Computed values

formula; system; functional; remark; result
hydroxylated HfO2(-111) of the monoclinic phase, with 2.3 terminal and 2.3 bridging OH groups per nm²; "reaction O-H* + O-SiH2(NEt2)* → (O)2SiH2* + HNEt2 (later ligand exchange; following O-H* + SiH2(NEt2)2 → O-SiH2(NEt2)* + HNEt2; the grafted Si is bonded to one O of the surface), computational cell spanning 1.31 nm^2"; HSE06-D3(BJ)//r2SCAN+rVV10; -; "theoretical thin-slab E_g including surface states prior to reaction 5.72 eV; pre-reaction HOMO level of the slab relative to E_vac -7.19 eV; pre-reaction slab LUMO (vs. vacuum) -1.47 eV"
hydroxylated w-ZnO(0001) with 5.6 bridging OH nm⁻²; reaction O-H* + SiCl4 → O-SiCl3* + HCl (first ligand exchange), computational cell spanning 1.08 nm^2; HSE06-D3(BJ)//r2SCAN+rVV10; the polar slab has an unscreened field; "theoretical thin-slab E_g including surface states prior to reaction 2.82 eV; pre-reaction HOMO level of the slab relative to E_vac -4.97 eV; pre-reaction slab LUMO (vs. vacuum) -2.15 eV"
(111) surface of silicon with every outermost atom terminated by a single hydrogen atom; etch step (*Si)3Si• + C2F6(g) → (*Si)3SiF + CF3(CF2)(g) (the dangling bond taking F from C2F6), lateral cell size: 1.15 nm²; r2SCAN+rVV10; its k-points omit Γ, so the gap may be too wide; "theoretical E_g of the thin slab before reaction, surface states included 1.10 eV; theoretical thin-slab energy gap at the reaction saddle point, taking surface states into account 0.80 eV; theoretical HOMO–LUMO gap of the thin slab after the step (including surface states, any gaseous product removed) 1.42 eV"
Ge(100)-(2×1), with one Br on each dimer atom; etch step (*Ge)2(*GeBr)GeBr + F2(g) → (*Ge)2GeBrF + *GeBrF (F2 breaking the Ge-Ge dimer bond), 1.28 nm² cell; HSE06-D3(BJ)//r2SCAN+rVV10; its k-points omit Γ, so the gap may be too wide; "theoretical E_g of the thin slab before reaction, surface states included 1.64 eV; E_HOMO (slab, before reaction, vs. vacuum) -6.29 eV; E_LUMO (slab, before reaction, vs. vacuum) -4.66 eV; theoretical HOMO–LUMO gap of the thin slab after the step (including surface states, any gaseous product removed) 1.62 eV; E_HOMO of the reacted slab (E_vac = 0, any gas product removed) -6.34 eV; E_LUMO of the reacted slab (E_vac = 0, any gas product removed) -4.72 eV"
SiO2(101) (α-cristobalite, 4.9 single silanols/nm²); "reaction In-O-H* + TiCl4 → In-O-TiCl3* + HCl (next cycle's ligand exchange; following O-H* + InMe3 → O-InMe2* + CH4 and then O-InMe2* + H2O → O-InMe(OH)* + CH4 and then O-InMe(OH)* + H2O → O-In(OH)2* + CH4; the grafted In is bonded to one O and one OH of the surface), computational cell spanning 1.63 nm^2"; r2SCAN+rVV10; "other bonds change too; the starting surface has a lower form"; "theoretical E_LUMO − E_HOMO of the thin slab in the TS configuration (surface states counted) 2.94 eV; theoretical HOMO–LUMO gap of the thin slab after reaction (including surface states, any gaseous by-product removed) 4.08 eV"
Cl/Si0.5Ge0.5(100)-(2×1) at a coverage of one Cl on each dimer atom; "etch step (*Ge)2SiCl2 + H(g) → (*Ge)SiHCl2 + *Ge• (H• breaking the Si-Ge back bond, from the Si side; once the site has reacted with 1 Cl2), site with one Si having initial d(Si–Cl) = 2.03, 2.09 Å and d(Si–Ge) = 2.37, 2.43 Å, breaking the 2.43 Å bond, cell area 1.22 nm²"; HSE06-D3(BJ)//r2SCAN+rVV10; "includes the strain of a crowded layer; its k-points omit Γ, so the gap may be too wide; one random arrangement of the alloy"; "theoretical E_g of the thin slab before reaction, surface states included 1.89 eV; E_HOMO (slab, before reaction, vs. vacuum) -6.58 eV; E_LUMO (slab, before reaction, vs. vacuum) -4.69 eV; theoretical gap between the highest occupied and lowest unoccupied levels of the thin slab with adsorbed products, including surface states 0.94 eV"
β-Si3N4(0001) (NH2: 6.0 nm⁻², NH: 6.0 nm⁻²); "etch step (*N)2(*NH)ZrF + HCl(g) → (*N)2ZrClF···*NH2 (HCl adding across the Zr-N back bond (to *NH); Zr in place of the reacting Si atom; the site also has a dative bond to *NH), lateral cell size: 1.50 nm²"; HSE06-D3(BJ)//r2SCAN+rVV10; -; "theoretical E_g of the thin slab before reaction, surface states included 4.35 eV; E_HOMO (slab, before reaction, vs. vacuum) -5.15 eV; E_LUMO (slab, before reaction, vs. vacuum) -0.80 eV; theoretical HOMO–LUMO gap of the thin slab after the step (including surface states, any gaseous product removed) 4.51 eV; E_HOMO of the reacted slab (E_vac = 0, any gas product removed) -5.65 eV; E_LUMO of the reacted slab (E_vac = 0, any gas product removed) -1.15 eV"
adsorbate-free AlN(11-20); neutral Sb atom on N's site, computational cell spanning 1.07 nm^2; HSE06-D3(BJ)//r2SCAN+rVV10; "includes a rearrangement of the surface; its k-points omit Γ, so the gap may be too wide"; "theoretical gap of the thin slab with its surface states (with Sb in the fifth atomic layer) 3.23 eV; highest occupied level of the slab (with Sb in the fifth atomic layer, relative to vacuum) -5.06 eV; lowest unoccupied level of the slab (with Sb in the fifth atomic layer, relative to vacuum) -1.84 eV"
bare α-Al2O3(0001); reaction SiH2(NEt2)2 → SiH2(NEt2)* + NEt2* (dissociative adsorption), computational cell spanning 1.37 nm^2; HSE06-D3(BJ)//r2SCAN+rVV10; -; "theoretical thin-slab E_g including surface states prior to reaction 6.16 eV; pre-reaction HOMO level of the slab relative to E_vac -7.43 eV; pre-reaction slab LUMO (vs. vacuum) -1.27 eV; theoretical gap between the highest occupied and lowest unoccupied levels of the thin slab bearing the adsorbed products (surface states included) 3.25 eV"
bare rutile SnO2(110); "etch step *SnF2 + HF(g) → *SnF2-F + H (on 1 O) (HF splitting its H-F bond; once the site has reacted with 2 HF), 1.29 nm² cell"; HSE06-D3(BJ)//r2SCAN+rVV10; sensitive to the slab's thickness; "theoretical E_g of the thin slab before reaction, surface states included 2.41 eV; E_HOMO (slab, before reaction, vs. vacuum) -8.68 eV; E_LUMO (slab, before reaction, vs. vacuum) -6.27 eV; theoretical HOMO–LUMO gap of the thin slab after the step (including surface states, any gaseous product removed) 2.21 eV; E_HOMO of the reacted slab (E_vac = 0, any gas product removed) -8.62 eV; E_LUMO of the reacted slab (E_vac = 0, any gas product removed) -6.41 eV"
fluorinated rutile GeO2(110) with 5.6 terminal and 5.6 bridging F per nm²; etch step *GeF2 + *O + HF(g) + H2O(g) → *GeF2-F + *O-H + H2O(g) (HF splitting its H-F bond over GeF2 and O, with H2O as the proton's relay), site Ge initially bonded to O at 1.84, 1.84, 1.86, 1.86 Å and F at 1.92, 1.92 Å, 1.07 nm² cell; r2SCAN+rVV10; sensitive to the slab's thickness; theoretical E_g of the thin slab before reaction, surface states included 2.75 eV
otherwise clean GaP(110); "reaction SH* → S* + H* (decomposition of an adsorbed fragment; the group's H moves to a surface P atom that is three or more bonds from its site, and its S atom bonds to a surface Ga atom that is two bonds from its site) at two bonded surface atoms (Ga-SH and P-H), 1.25 nm² cell"; HSE06-D3(BJ)//r2SCAN+rVV10; its k-points omit Γ, so the gap may be too wide; "theoretical thin-slab E_g including surface states prior to reaction 2.39 eV; pre-reaction HOMO level of the slab relative to E_vac -6.07 eV; pre-reaction slab LUMO (vs. vacuum) -3.69 eV; theoretical gap between the highest occupied and lowest unoccupied levels of the thin slab bearing the adsorbed products (surface states included) 2.22 eV"